Calculated properties

* Ti$_2$Pb$_2$P$_3$F$_3$ (#47): PBEsol a-axis length 3.925 Å, lattice parameter b 4.951 Å, lattice parameter c 8.923 Å, crystal density 6.322 g/cm^3, average nearest-neighbor distance 2.330 Å, shortest Pb nearest-neighbour distance 2.870 Å
* AlGaNAs (#156): SCAN (remark: doubtful: it includes the strain energy of another functional's geometry) E$_{form}$ -0.41 eV atom⁻¹